Computed values

gas-phase formation of WH2F4 and HF from WHF5 and H2 by protonolysis by ωB97M-V//ωB97X-D3(BJ) => Eckart tunneling correction factor for the highest transition state at 100 °C 2, Eckart tunneling correction factor for the highest transition state at 200 °C 1.5, Eckart tunneling correction factor for the highest transition state at 300 °C 1.3, Eckart tunneling correction factor for the highest transition state at 400 °C 1.2
W on Ga's site with added H near the interface of amorphous Al2O3 on β-Ga2O3(-201), β-Ga2O3, 0.3 Å from interface 1 by HSE06 (remark: one site in one model; a metastable level; includes a wider rearrangement of the stack; its depth differs with its charge; not checked against measurements) => ε(-1/-2) − E_VBM(β-Ga2O3) 3.80 eV
amorphous gallium zinc oxide with an atomic Ga:Zn ratio of 1:1, Ga atom (bonded to 4 O; 3.37 Å from the defect) at interstitial H (charge +1; as a hydroxyl; nearest metals Ga at 2.3 Å, Ga at 2.3 Å, Zn at 2.4 Å, Ga at 2.7 Å and Zn at 3.0 Å) by HSE06 on r2SCAN geometries (remark: such values missed their lab check; a learned potential made the glass; includes a lasting rearrangement of the glass) => nuclear quadrupole coupling constant C_Q of ⁷¹Ga 19.1 MHz
a-Si2N2O, reaction Si-O + H2S → Si-SH + H-O of one molecule with one Si-O bond, scission of a representative 1.64 Å bond, with 1 O and 3 N around the attacked silicon and 2 Si subtending 114° at the leaving oxygen by transition-state theory on r2SCAN+rVV10 (remark: not checked against measurements; a learned potential made the glass; other bonds change too; the highest of 2 saddles; the attacked bond doesn't fully break; no tunnelling or back reaction) => log₁₀ of the pseudo-first-order rate constant per bond in s⁻¹, in equilibrium with gas at 1 bar and 400 °C -22.8, log₁₀ of the pseudo-first-order rate constant per bond in s⁻¹, in equilibrium with gas at 1 bar and 900 °C -11.1
layered hexagonal (held flat) AlN with Ga on 8.33% of the cation sites and Y on 8.33% of the cation sites, stress-free, one quasi-random Al40Ga4Y4N48 cell by r2SCAN+rVV10 (remark: not checked against measurements) => energy referenced to the wurtzite polymorph 246.6 meV per formula unit
monoclinic HfO2, defect pair of tin at the hafnium position and tungsten at the hafnium position, charge +1, spin 1/2, about C1 symmetry, nucleus: Hf with 7 O at 2.04 to 2.29 Å, 3.42 Å from the atom with the most spin by PBEsol on HSE06 geometries => site spin magnetisation (Voronoi-cell integration) 0.009 electrons
(10-10) surface of β-Si3N4 terminated by NH2 (4.5 nm⁻²) and NH (4.5 nm⁻²), etch step (*N)3SiF + HF(g) + HF(g) → (*N)2SiF2 + *NH + HF(g) (HF breaking the Si-N back bond, with a second HF as the proton's relay), A_cell = 1.32 nm² by r2SCAN+rVV10 => change in supercell dipole along the outward surface normal, from the pre-reaction surface to the post-reaction surface free of gaseous products -0.02 e Å
bare Nb(110) following nitrogen adsorption, 9.8 × 10¹⁴ cm⁻² N added, 0.92 nm² slab cell by r2SCAN+rVV10 (remark: a rebuilt layer, which a real surface needn't reach) => broken back-bond count per simulation cell 2
amorphous gallium zinc oxide with an atomic Ga:Zn ratio of 1:2, O atom (bonded to 2 Ga and 1 Zn; 3.69 Å from the defect) at interstitial H (charge -1; as a hydroxyl; nearest metals Ga at 2.3 Å, Ga at 2.5 Å, Ga at 2.5 Å, Zn at 3.0 Å and Zn at 3.5 Å) by r²SCAN (remark: such values missed their lab check; a learned potential made the glass; metals trap two of the electrons, and in HSE06 such forms are almost never as stable as charge +1) => ¹⁷O QCC (C_Q) 5.86 MHz, electric-field-gradient (EFG) asymmetry η 0.27
RuSi (Pm-3m, no. 221), migration of the palladium interstitial by RPBE on r2SCAN geometries (remark: not checked against measurements) => activation energy for migration in three dimensions 0.52 eV, dissolution energy of Pd at the rate-limiting saddle point (reference: bulk palladium) 7.35 eV, true interstitial energy above the ground-state configuration on a host lattice site 0.50 eV, interstitial migration energy Em along a path that never takes a substitutional site 0.07 eV
rutile TiO2/GeO2 (101) superlattice, 2 + 2 cation planes per period, cell relaxed to zero stress, P21/c by r2SCAN+rVV10 (remark: not checked against measurements) => effective coordination number of Ge 6, largest deviation of Ge from its ideal lattice site 0.04 Å, largest deviation of O from its ideal lattice site 0.09 Å
C-type Y2O3, defect pair of zirconium at the yttrium position and zirconium at the yttrium position, charge -1, spin 1/2, on the Y site with 6 O at a mean 2.28 Å and the Y site with 6 O at a mean 2.28 Å, about C1 symmetry, nucleus: Zr with 6 O at 2.16 to 2.26 Å, part of the defect and with the most spin by HSE06 (remark: hardly checked against measurements for such a metal; much of the isotropic part may be the PAW potential's error; the isotropic part is numerically unsure by about 3 MHz; the orbital term is left out, and may be large; the isotropic part lacks core polarization) => isotropic hyperfine parameter a for zirconium-91 -69.1 MHz
the gas-phase dissociative ionization e⁻ + BH2(NiPr2) → BH(NiPr2)⁺ + H + 2 e⁻ by ωB97M-V//ωB97X-D3(BJ) (remark: not checked against measurements) => thermochemical threshold Eth(0 K) 10.24 eV
Si, defect pair of zinc at a substitutional site and fluorine at an interstitial site, lowest formation energy configuration for each q by HSE06 => algebraically smallest eigenvalue of Pij, the elastic dipole tensor, in the 0 charge state (positive if the crystal expands) 2.3 eV, median of the three elastic dipole tensor eigenvalues for the defect with charge 0 (positive when the crystal tends to expand) 10.3 eV, largest eigenvalue of the defect force-dipole tensor at charge 0 (positive when the defect expands the lattice) 16.3 eV
K interstitial near the Si(001) interface with Si4O5N2, 0.3 Å into the Si from interface 2, bonded to 1 H + 2 N + 6 O at charge +1, bonded to 1 H + 2 N + 2 O + 2 Si at charge -1 by HSE06 (remark: one site in one model; one charge is only metastable; includes a wider rearrangement of the stack; its depth differs with its charge; this method missed its lab check; includes rebonding) => vertical charge transition level above the Si VBM (charge 0 → +1) 0.31 eV, E(q = +1, geometry of q = 0) − E(q = +1, relaxed geometry) 2.89 eV, ΔQ between the relaxed geometries of charge states +1 and 0 20.9 amu^½ Å
clean Ge(100)-p(2×2) surface with asymmetric dimers, N atom (in C6H14N; bonded to 2 C, and to Ge of the surface) of the adsorbed product of the step SiH3(NiPr2) → SiH3* + NiPr2*, areal coverage of 0.78 per square nanometer by r2SCAN+rVV10 (remark: the product may have lower forms) => length of the N–C bond 1.47 Å, interatomic distance of the N-Ge bond (adsorbate to substrate) 1.85 Å, vertical distance above the highest heavy atom of the adsorbate-free surface 1.5 Å
scission of surface-bound SiCl2(CH3)2 into surface-bound SiCl2CH3 and CH3 on Cu(111) by optB88-vdW//rev-vdW-DF2 (remark: not checked against measurements) => reaction energy with each species adsorbed separately 0.63 eV
an N vacancy with added H near the interface of Al2O3 on Al0.25Ga0.75N(0001), 1.5 Å into the Al0.25Ga0.75N from interface 1, the Ga face, (0001), of Al0.25Ga0.75N against Al2O3 by r²SCAN (remark: one site in one model; the passivant doesn't stay bonded at the defect; includes a wider rearrangement of the stack; its depth differs with its charge; the same calculation in HSE06 missed its lab check) => ε(+4/+2) − E_VBM, Al0.25Ga0.75N 1.56 eV, ε(+2/0) − E_VBM, Al0.25Ga0.75N 1.96 eV
an O vacancy near the interface of amorphous ZrO2 on amorphous Al2O3, 4.1 Å into the amorphous Al2O3 from interface 1, at a site bonded to 3 Al by HSE06 (remark: one site in one model; this method missed its lab check) => A_iso(27Al) of the atom with the highest spin population, q = +1 376.5 MHz
amorphous Ga-Zn oxide (Ga:Zn = 1:5), O atom (bonded to 1 Ga and 3 Zn at 1.97 to 2.00 Å), defect-free, quenched sample 6 by r²SCAN (remark: such values missed their lab check; a learned potential made the glass; the sign means little, as η is near 1) => ¹⁷O QCC (C_Q) 2.87 MHz, electric-field-gradient (EFG) asymmetry η 0.95
monoclinic Ga2O3, phosphorus at the oxygen position, on the O site with 4 Ga neighbours at a mean 2.01 Å, and after taking an electron on the O site with 3 Ga neighbours at a mean 1.87 Å, net spin 0 μB at charge +7 and 1 μB at charge +6 by DD-r2SCAN (remark: it has rearranged away from the named sites; the same atoms are lower as another defect; one charge is never the lowest (negative U); an unsure charge correction; from an extrapolated curve; such values missed their lab check) => Franck–Condon shift dFC in charge state +6, from the geometry of charge state +7 2.79 eV
the reaction SiBrI3* → SiBrI2* + I* on Si-terminated ZrSi2(021) (axes c < a < b) by harmonic transition-state theory on rev-vdW-DF2 (remark: this method missed its lab check on barriers; no saddle, as the path falls straight to the products) => log10 kb (s⁻¹ per site, unit coverages) at 300 °C -2.8, log10 of the reactive uptake coefficient per gas-surface collision at T = 300 °C 0.0
an O vacancy near the interface of SiO2 on the polar faces of 4H-SiC, 5.2 Å into the amorphous SiO2 from interface 1, the Si face, (0001), of 4H-SiC against SiO2, total charge 0, reaction: Si-Si + a free H atom → Si• + H-Si, or a bridge of H by RPBE (remark: one path at one site in one model; the start is hardly a minimum; not checked against measurements) => EFS − EIS -1.45 eV
a-In–Ga–Zn–O with cation ratio In:Ga:Zn = 3:2:1, Ga atom (bonded to 4 O; 3.33 Å from the defect) at an O vacancy (charge 0; the missing O was bonded to 1 In and 2 Ga; nearest metals Ga at 1.5 Å, Ga at 1.7 Å, In at 2.7 Å, Ga at 3.3 Å and Zn at 3.6 Å) by r²SCAN (remark: not checked against measurements; a learned potential made the glass; with the core hole its sign may differ) => Ga 1s binding energy shift without final-state effects, relative to the Ga average in the defect-free film -0.10 eV, initial-state Ga 1s core-level binding energy shift relative to the same atom in the defect-free structure -0.06 eV